Calculated properties

Calculations on TaVSn2 in I4mm (at 1 GPa) with MS-B86bl yield a volume of 20.5 Å³/atom.
Calculations on La2IrCuC in P4/mmm with HSE06 yield a volume of 21.8 Å³/atom.